r2SCAN, averaged at 300 K predicts that SnI2 (space group C2/m) has a direction-averaged hole mass of 0.64 m₀.

Boltzmann equation in r2SCAN gives Rb$_{6}$Cd$_{8}$O$_{11}$ (space group P2$_{1}$/c) (temperature: 300) a mean relative phonon linewidth at room temperature (r2SCAN) of 5.6 % and a r2SCAN coherence fraction κ$_{C}$/(κ$_{P}$ + κ$_{C}$) at room temperature of 46 %.

r2SCAN predicts that Na$_{2}$TlBi (space group Fm$\bar{3}$m) has a volumetric mass density of 6.82 g/cc and an atomisation energy per atom of 2.01 eV atom⁻¹.

r2SCAN+rVV10 predicts that La6YI (space group P-6m2) has a net magnetic moment μ of 0.20 Bohr magnetons per atom.

Measurements on P3N5 (Imm2) find a density of 3.65 g/cm³ (γ). HSE06 gives gamma-P$_{3}$N$_{5}$ (space group Imm2) a calculated smallest direct gap of 4.84 eV, a volumetric mass density of 3.61 g/cc and an E$_{hull}$ (compound itself excluded from the hull) of 95 meV atom⁻¹.

r2SCAN predicts that TcSeS (space group F$\bar{4}$3m) has a volumetric mass density of 6.10 g/cc, an E$_{hull}$ (compound itself excluded from the hull) of -3 meV atom⁻¹ and an atomisation energy per atom of 4.59 eV atom⁻¹.

r2SCAN+rVV10 gives MgZr$_{2}$CF$_{4}$ (space group P$\bar{3}$m1) a volumetric mass density of 4.84 g/cc, an E$_{hull}$ (compound itself excluded from the hull) of 77 meV atom⁻¹, an atomisation energy per atom of 6.06 eV atom⁻¹ and a density of states at the Fermi level of 0.16 per eV per atom.

r2SCAN gives MgAlB$_{4}$ (space group P6/mmm) a logarithmic average phonon frequency ω$_{log}$ of 60.8 meV and a twice the first moment of the Eliashberg function α²F(ω) in r2SCAN of 1436 meV².

r2SCAN+rVV10 with independent particles and HSE06's gap, at 589 nm gives Rb2Hg3Sn2F12 (space group C2/m) a birefringence Δn at 589 nm for a photon energy below the direct gap of 0.557 and a refractive index at 589 nm (for photon energies below the direct gap) of 1.90.

PBE predicts that BaPdAg (space group P2$_{1}$3) has a volumetric mass density of 6.47 g/cc, an E$_{hull}$ (compound itself excluded from the hull) of 130 meV atom⁻¹, an atomisation energy per atom of 3.04 eV atom⁻¹ and a density of states at the Fermi level of 0.28 per eV per atom.

r2SCAN+rVV10, at 0 K, by one route gives CaBrCl (space group Pbca) a spontaneous polarization of 0.0 μC/cm².

r2SCAN+rVV10 gives Cs$_{4}$GeI$_{3}$Br$_{3}$ (space group R3c) a volume per atom of 45.2 Å3/atom.

PBEsol predicts that KAg$_{2}$Sb (space group P2$_{1}$/m) has a volume per atom of 26.4 Å3/atom.

r2SCAN gives LiMgCd$_{3}$P$_{3}$ (space group Cm) a net magnetic moment μ of 0.00 Bohr magnetons per atom.

PBEsol, at 300 K with vibrations gives Nb$_{2}$C (space group P$\bar{3}$m1) an atomic volume at room temperature with phonon contributions (PBEsol) of 13.90 Å3/atom.

r2SCAN gives La$_{3}$Zn (space group Pm$\bar{3}$m) a formation energy of -0.08 eV atom⁻¹.